Crystal	Space group	Case	Functional	Remark	Result
PdCo3SiGe3	Cm, #8	-1.6% isotropic strain within the (100) plane	DFT-HSE06	-	density of states within about 0.2 eV of the Fermi energy 0.256 states/eV per atom; strain energy 4.904 meV atom⁻¹; mean in-plane stress σ_∥ (positive = tensile) -3.821 GPa
SbPS	P4/nmm, #129	using the SbPSe cell parameters	HSE06+D3(BJ)	-	density of states within about 0.2 eV of the Fermi energy 0.252 states/eV per atom
Zr3W2	I4/mmm	-1.6% uniaxial strain along [001]	DFT-PBEsol	-	density of states within about 0.2 eV of the Fermi energy 1.482 states/eV per atom; strain energy 1.756 meV atom⁻¹; uniaxial stress σ (positive in tension) -1.542 GPa
Ti3Co2Cu	P4/mmm, #123	+2.25% [001]/[100] shear strain	DFT-r2SCAN	-	density of states within about 0.2 eV of the Fermi energy 1.160 states/eV per atom; strain energy 1.166 meV atom⁻¹; σ_shear 1.271 GPa
Sr2RhCdN	P4/mmm	+2% uniaxial strain along [001], other dimensions held	DFT-r2SCAN	-	density of states within about 0.2 eV of the Fermi energy 0.387 states/eV per atom; strain energy 6.524 meV atom⁻¹; uniaxial stress σ (positive in tension) 4.573 GPa
Hf3Fe	Cmcm	+2% biaxial strain in the (001) plane	DFT-r2SCAN	-	density of states within about 0.2 eV of the Fermi energy 1.095 states/eV per atom; strain energy 7.955 meV atom⁻¹; mean in-plane stress σ_∥ (positive = tensile) 3.341 GPa
Pt2Pd3Si4	P3m1, #156	pressurized to 10 GPa	DFT-HSE06	-	density of states within about 0.2 eV of the Fermi energy 0.241 states/eV per atom
Zr3S3Se2Te	P3m1, #156	+0.8% isotropic strain within the (0001) plane	TM	-	density of states within about 0.2 eV of the Fermi energy 0.207 states/eV per atom
CaRhO	P4_2/mmc, #131	using the CaRhN cell parameters	DFT-r2SCAN	-	density of states within about 0.2 eV of the Fermi energy 0.581 states/eV per atom
UAsTe	P4/nmm, #129	-	DFT-PBEsol	-	density of states within about 0.2 eV of the Fermi energy 2.578 states/eV per atom; spin polarization around the Fermi energy 87.73 %; Voigt–Reuss–Hill shear modulus 39.15 GPa; Young's modulus E in the Hill approximation 101.6 GPa; elastic constant C11 130.3 GPa; elastic constant C12 72.32 GPa
TiNb4	C2/m, #12	-	DFT-PBEsol	-	density of states within about 0.2 eV of the Fermi energy 1.466 states/eV per atom; Voigt–Reuss–Hill shear modulus 37.53 GPa; Young's modulus E in the Hill approximation 104.8 GPa; Poisson's ratio from the Hill-averaged bulk and shear moduli 0.396; speed of sound (longitudinal, polycrystalline) 5.207 km s⁻¹; shear sound speed (polycrystalline) 2.158 km s⁻¹
MnZn2	P4/mmm, #123	-	DFT-r2SCAN	not the ground state	density of states within about 0.2 eV of the Fermi energy 0.484 states/eV per atom; ⟨v_F⟩ 6.710 10⁵ m/s; spin polarization around the Fermi energy -33.26 %; highest spin moment of any atom 3.580 μB
KOsOBr4	C2/m, #12	-	TASK	doubtful: the average over energy may be far from the value at the Fermi level itself, and can even change the other way	density of states within about 0.2 eV of the Fermi energy 0.841 states/eV per atom
V6InSn	Pm-3, #200	-	DFT-r2SCAN	-	density of states within about 0.2 eV of the Fermi energy 1.662 states/eV per atom
Ti2NbMn3	P4/mmm	-2.25% uniaxial strain along [001], other dimensions held	DFT-r2SCAN	doubtful: the k-mesh, or the interpolation on it, may be too coarse	density of states within about 0.2 eV of the Fermi energy 0.894 states/eV per atom
VZrCN	R3m, #160	-	r2SCAN+SOC	-	density of states within about 0.2 eV of the Fermi energy 0.440 states/eV per atom; ⟨v_F⟩ 4.050 10⁵ m/s
TiBr2Cl	Ama2	-	LDA+U	-	density of states within about 0.2 eV of the Fermi energy 1.097 states/eV per atom; spin polarization around the Fermi energy 55.50 %; highest spin moment of any atom 0.219 μB
LiSmPd2P2	P-3m1, #164	+1.2% uniaxial strain parallel to [1-100]	DFT-PBEsol	-	density of states within about 0.2 eV of the Fermi energy 1.685 states/eV per atom; spin polarization around the Fermi energy 71.34 %; highest spin moment of any atom 5.314 μB; strain energy 0.779 meV atom⁻¹; uniaxial stress σ (positive in tension) 1.333 GPa
Mn2S3	R-3c, #167	-1.5% isotropic strain within the (0001) plane	DFT-PBEsol	-	density of states within about 0.2 eV of the Fermi energy 0.521 states/eV per atom; highest spin moment of any atom 2.022 μB; strain energy 3.802 meV atom⁻¹; mean in-plane stress σ_∥ (positive = tensile) -2.681 GPa
NbAlF3	Pm-3m, #221	using the NbGaF3 cell parameters	DFT (LDA)	-	density of states within about 0.2 eV of the Fermi energy 1.114 states/eV per atom
Ni2In	Fd-3m, #227	-	rSCAN	-	density of states within about 0.2 eV of the Fermi energy 1.179 states/eV per atom
WPt2S4Te2	C2/m, #12	-	DFT-PBEsol	doubtful: a missing or small moment may come from starting with too little spin, or none	density of states within about 0.2 eV of the Fermi energy 0.687 states/eV per atom
Y3Ni2CuAl3	P-62m, #189	-	BLYP	-	density of states within about 0.2 eV of the Fermi energy 0.686 states/eV per atom
HfRu4Zn2Ge	P4/mmm, #123	-	DFT-HSE06	-	density of states within about 0.2 eV of the Fermi energy 0.653 states/eV per atom; Voigt–Reuss–Hill shear modulus 105.1 GPa; Young's modulus E in the Hill approximation 271.4 GPa; elastic constant C11 361.5 GPa; elastic constant C12 126.4 GPa; elastic constant C13 158.2 GPa